DFT results

a β-Si₃N₄(101̄0) slab, initially clean, following replacement of nitrogen by fluorine (0.8 N nm⁻², 3 F for each) (cell area 1.32 nm²) was studied in r2SCAN+rVV10 (remark: a rebuilt layer, which a real surface needn't reach), where its mean Bader charge (added F bonded to 1 Si) equals -0.87 e and its mean F-Si bond length (added F bonded to 1 Si) equals 1.579 Å.
a restructured bare (001) surface of monoclinic HfO₂ following uptake of 0.9 HF per nm² (cell area 1.05 nm²) was studied in r2SCAN+rVV10, where its mean Bader charge (added F bonded to 1 Hf) equals -0.76 e and its mean F-Hf bond length (added F bonded to 1 Hf) equals 1.961 Å.